First-principles data

r2SCAN+D3(BJ) gives a neutral Na-site vacancy in RbNaPtAs2 [C2/c, #15] (calculated in a cell of 30 atoms) a computed widest gap near the Fermi level of 0.769 eV and a computed gap between filled and empty levels of 0.000 eV. DFT (r2SCAN) gives Cs4AuBr3 [Cmmm] a computed widest gap near the Fermi level of 3.734 eV and a computed gap between filled and empty levels of 3.734 eV. DFT (PBEsol) gives a (001) thin film of Fe2AgS3 (~11 Å thick) a work function of 5.2 eV. DFT (PBEsol) predicts that a neutral Ga-site vacancy in TiRhPdGa [I-4m2, #119] (calculated in a cell of 32 atoms) (remark: doubtful: the average over energy may be far from the value at the Fermi level itself, and can even change the other way) has a density of states within about 0.4 eV of the Fermi level of 0.468 states/eV per atom. r2SCAN+SOC gives a neutral N vacancy (site 2 of 3) in In4N3P [P3m1] (32-atom cell) a density of states within about 0.4 eV of the Fermi level of 0.130 states/eV per atom. DFT (r2SCAN) gives Ti12Al3CdP2 [P-6, #174] a density of 4.649 g/cm³, a mean distance to the nearest neighbour of 2.615 Å, a lattice constant a of 7.222 Å, a lattice constant c of 6.562 Å, a mean distance from Cd to its 11 nearest neighbours of 2.898 Å and a mean distance from Al to its 11 nearest neighbours of 2.848 Å. DFT (PBEsol) predicts that BaCuZn2 [R-3m, #166] has a lowest optical phonon at the zone centre (negative if imaginary) of 56.14 cm⁻¹. DFT (PBEsol) predicts that a (110) thin film of Mg2Rh (~11 Å thick) has a work function of 4.1 eV. MS-PBEl gives WIrRhAl [I4/mmm] a density of states within about 0.4 eV of the Fermi level of 0.305 states/eV per atom and an energy of mixing from WRh2Al and WIr2Al in the P4/mmm structure of -9.491 meV/atom. DFT (r2SCAN) gives the (100) surface of Rh4Ni5 [I4/mmm] (15.5 Å film) a magnetic moment of 0.9 μB per atom. DFT (r2SCAN) predicts that a neutral Sc-site vacancy in ScNi4Ga [Cmmm, #65] (calculated in a cell of 36 atoms) has a mean outward shift of the defect site's first shell of neighbours of -0.007 Å and a largest shift of a host atom of 0.159 Å. HSE12s gives the YNiZn3(0 1 0) surface [P21/m, #11] (8.0 Å thick layer) (remark: doubtful: it includes the strain energy of another functional's geometry) a surface energy of 1.2 J/m². HISS gives Pb2SeO4F2 [C2/c, #15] an electron effective mass of 1.08 electron masses. HISS predicts that the (110) surface of LiNi2Si [Fm-3m] (5.8 Å film) has a computed band gap of 0.0 eV. HSE12s predicts that Bi substituting for Sb (next to 4 Ca and 8 Sb) in CaSb2 [Fddd] (1 in 16) (remark: doubtful) has a density of states within about 0.4 eV of the Fermi level of 0.241 states/eV per atom. DFT (PBEsol) predicts that BaRuIrGe2 [I-4m2, #119] (remark: without LO-TO splitting) has a highest zone-center phonon of 272 cm⁻¹.